Computed values

Formula, System, Functional, Remark, Result
the gas-phase reaction BeEt2 → BeHEt + C2H4, -, r2SCAN-D4//PBE0-D3(BJ), not checked against measurements; the saddle lies below the separated products, activation enthalpy at 298 K (one step) 113.4 kJ/mol
O-atom transfer WOCl4(g) + CO(g) → WCl4(g) + CO2(g), -, PW6B95-D3(BJ)//ωB97X-D3(BJ), the same calculation in ωB97M-V missed its lab check on activation energies; a far lower saddle may exist; strong spin-orbit coupling is left out, "activation enthalpy at 298 K (from separated reactants, triplet path) 313.2 kJ/mol"
gas-phase reaction Ga(nPr)3 → GaH(nPr)2 + propene, -, ωB97M-V//PBE0-D3(BJ), this method missed its lab check, activation enthalpy at 298 K (one step) 137.2 kJ/mol; Gibbs energy of activation at 298 K and 1 bar (one step) 137 kJ/mol; Gibbs energy of activation at 500 K and 1 bar (one step) 135 kJ/mol; Gibbs energy of activation at 700 K and 1 bar (one step) 134 kJ/mol
the gas-phase reaction SiCl3(CH2CH2CH3) + Si(NH2)4 → SiCl2(NH2)(CH2CH2CH3) + SiCl(NH2)3, second reactant: a molecular model of an amino group; surface modeled: silicon nitride, PW6B95-D3(BJ)//ωB97X-D3(BJ), "not checked against measurements; part of the path wasn't followed, so the barrier may be higher", "activation enthalpy at 298 K (from separated reactants, singlet path) 60.7 kJ/mol"
gas-phase reaction CH3NC(CH3)NCH2 → CH3NCCH2 + CH2NH, -, RPBE//PBE0-D3(BJ), the same calculation in ωB97M-V missed its lab check on main-group barriers, activation enthalpy at 298 K (one step) 253.4 kJ/mol
gas-phase formation of Ta(C2H5)I4 and Al(C2H5)2I from TaI5 and Al(C2H5)3 via ligand exchange, -, PBE0-D3(BJ)//ωB97X-D3(BJ), not checked against measurements, "activation enthalpy at 298 K (from separated reactants, singlet path) -43.9 kJ/mol"
the gas-phase silylation MoOCl3 + SiHCl3 → MoO(SiCl3)Cl2 + HCl, -, ωB97M-V//ωB97X-D3(BJ), not checked against measurements, "activation enthalpy at 298 K (from separated reactants, doublet path) 124.4 kJ/mol"
gas-phase reaction GeMe3(NEtMe) → GeMe3(NHMe) + C2H4, -, r2SCAN-D4//PBE0-D3(BJ), not checked against measurements, activation enthalpy at 298 K (one step) 246.7 kJ/mol
the gas-phase silylation SiHCl3 + Si2Cl6 → SiHCl2SiCl3 + SiCl4, -, ωB97M-V//ωB97X-D3(BJ), not checked against measurements, "activation enthalpy at 298 K (from separated reactants, singlet path) 284.3 kJ/mol"
the gas-phase reaction SiCl3(CH2CH2CH3) + cyclo[OSiH2OSiH2OSiH2OSiH2] → SiCl2(CH2CH2CH3)(OSiH2OSiH2OSiH2OSiH2Cl), second reactant: a molecular model of a siloxane ring of four Si; surface modeled: silica, PW6B95-D3(BJ)//ωB97X-D3(BJ), "not checked against measurements; part of the path wasn't followed, so the barrier may be higher", "activation enthalpy at 298 K (from separated reactants, singlet path) 93.6 kJ/mol"
the gas-phase abstraction Ir(acac)(CO)2 + NH2 → Ir(CH3C(O)CHC(CH2)O)(CO)2 + NH3, acac: acetylacetonate, PW6B95-D3(BJ)//ωB97X-D3(BJ), the same calculation in ωB97M-V missed its lab check on activation energies, "activation enthalpy at 298 K (from separated reactants, doublet path) 17.5 kJ/mol"
gas-phase reaction Al(CH3CH(CH3)O)(CH3)2 + cyclo[CH2SiH2CH2SiH2] → Al(CH2SiH2CH2SiH2CH3)(CH3CH(CH3)O)(CH3), second reactant: a molecular model of a carbosilane ring of two Si; surface modeled: a low-k organosilicate, r2SCAN-D4//ωB97X-D3(BJ), "not checked against measurements; another of the model's groups binds in the highest saddle, which may lie too low", "activation enthalpy at 298 K (from separated reactants, singlet path) 79.8 kJ/mol"